{"compound": "trigonal CaIn5N2", "space_group": "No. 164", "method": "r2SCAN+rVV10", "spin polarisation of the current, negative for the minority spin [%]": 0.0, "root-mean-square Fermi velocity [10⁵ m/s]": 9.98, "lowest plasma frequency of any direction [eV]": 0.63, "resistivity times mean free path [10⁻¹⁶ Ω m²]": 26.9, "resistivity times mean free path, along the best axis [10⁻¹⁶ Ω m²]": 18.1, "resistivity times mean free path, along the worst axis [10⁻¹⁶ Ω m²]": 780.0}
{"compound": "hexagonal Sc5Ge3", "space_group": "No. 193", "method": "DFT-r2SCAN", "spin polarisation of the current, negative for the minority spin [%]": 0.0, "lowest plasma frequency of any direction [eV]": 1.69, "highest plasma frequency of any direction [eV]": 1.72, "resistivity times mean free path [10⁻¹⁶ Ω m²]": 35.8, "resistivity times mean free path, along the best axis [10⁻¹⁶ Ω m²]": 29.7, "resistivity times mean free path, along the worst axis [10⁻¹⁶ Ω m²]": 39.8}
{"compound": "tetragonal CaPd2Si2", "space_group": "No. 139", "method": "DFT-r2SCAN", "spin polarisation of the current, negative for the minority spin [%]": 0.0}
{"compound": "monoclinic Ga2Ti7O6", "space_group": "No. 12", "method": "r2SCAN+rVV10", "spin polarisation of the current, negative for the minority spin [%]": 0.0, "root-mean-square Fermi velocity [10⁵ m/s]": 2.25, "lowest plasma frequency of any direction [eV]": 1.06, "resistivity times mean free path [10⁻¹⁶ Ω m²]": 31.5, "resistivity times mean free path, along the best axis [10⁻¹⁶ Ω m²]": 18.8, "resistivity times mean free path, along the worst axis [10⁻¹⁶ Ω m²]": 87.8}
{"compound": "cubic TiMo2Al", "space_group": "No. 225", "method": "DFT-r2SCAN", "spin polarisation of the current, negative for the minority spin [%]": -4, "lowest plasma frequency of any direction [eV]": 5.27, "highest plasma frequency of any direction [eV]": 5.27, "resistivity times mean free path [10⁻¹⁶ Ω m²]": 6.4, "resistivity times mean free path, along the best axis [10⁻¹⁶ Ω m²]": 6.4, "resistivity times mean free path, along the worst axis [10⁻¹⁶ Ω m²]": 6.4}
{"compound": "LaRu", "space_group": "Pnma", "method": "DFT-r2SCAN", "spin polarisation of the current, negative for the minority spin [%]": 0.0, "lowest plasma frequency of any direction [eV]": 1.35, "highest plasma frequency of any direction [eV]": 1.81, "resistivity times mean free path [10⁻¹⁶ Ω m²]": 46.2, "resistivity times mean free path, along the best axis [10⁻¹⁶ Ω m²]": 36.5, "resistivity times mean free path, along the worst axis [10⁻¹⁶ Ω m²]": 62.3}
{"compound": "cubic SrLaCu2O6", "space_group": "No. 225", "method": "DFT-r2SCAN", "spin polarisation of the current, negative for the minority spin [%]": 0.0, "lowest plasma frequency of any direction [eV]": 4.60, "highest plasma frequency of any direction [eV]": 4.60, "resistivity times mean free path [10⁻¹⁶ Ω m²]": 16.1, "resistivity times mean free path, along the best axis [10⁻¹⁶ Ω m²]": 16.1, "resistivity times mean free path, along the worst axis [10⁻¹⁶ Ω m²]": 16.1}
{"compound": "hexagonal ZrIr3B4", "space_group": "No. 176", "method": "r2SCAN+rVV10", "spin polarisation of the current, negative for the minority spin [%]": 0.0, "root-mean-square Fermi velocity [10⁵ m/s]": 3.41, "lowest plasma frequency of any direction [eV]": 2.45, "resistivity times mean free path [10⁻¹⁶ Ω m²]": 18.9, "resistivity times mean free path, along the best axis [10⁻¹⁶ Ω m²]": 11.8, "resistivity times mean free path, along the worst axis [10⁻¹⁶ Ω m²]": 27.1}
{"compound": "monoclinic MgPt3O4", "space_group": "No. 12", "method": "DFT-r2SCAN", "spin polarisation of the current, negative for the minority spin [%]": 0.0, "highest plasma frequency of any direction [eV]": 5.39, "resistivity times mean free path [10⁻¹⁶ Ω m²]": 25.6, "resistivity times mean free path, along the best axis [10⁻¹⁶ Ω m²]": 16.2, "root-mean-square Fermi velocity [10⁵ m/s]": 9.54}
{"compound": "cubic Th3Al2C", "space_group": "No. 213", "method": "DFT-r2SCAN", "spin polarisation of the current, negative for the minority spin [%]": 0.0, "lowest plasma frequency of any direction [eV]": 1.61, "highest plasma frequency of any direction [eV]": 1.61, "resistivity times mean free path [10⁻¹⁶ Ω m²]": 35.7, "resistivity times mean free path, along the best axis [10⁻¹⁶ Ω m²]": 35.7, "resistivity times mean free path, along the worst axis [10⁻¹⁶ Ω m²]": 35.7}
{"compound": "monoclinic Cu3Zr5Te12", "space_group": "No. 10", "method": "DFT-r2SCAN", "spin polarisation of the current, negative for the minority spin [%]": 0.0, "lowest plasma frequency of any direction [eV]": 0.74, "highest plasma frequency of any direction [eV]": 1.98, "resistivity times mean free path [10⁻¹⁶ Ω m²]": 97.2, "resistivity times mean free path, along the best axis [10⁻¹⁶ Ω m²]": 44.5, "resistivity times mean free path, along the worst axis [10⁻¹⁶ Ω m²]": 282.4}
{"compound": "PdPtTe2", "space_group": "R3m", "method": "DFT-r2SCAN", "spin polarisation of the current, negative for the minority spin [%]": 0.0, "lowest plasma frequency of any direction [eV]": 5.14, "highest plasma frequency of any direction [eV]": 6.83, "resistivity times mean free path [10⁻¹⁶ Ω m²]": 11.0, "resistivity times mean free path, along the best axis [10⁻¹⁶ Ω m²]": 9.5, "resistivity times mean free path, along the worst axis [10⁻¹⁶ Ω m²]": 15.8}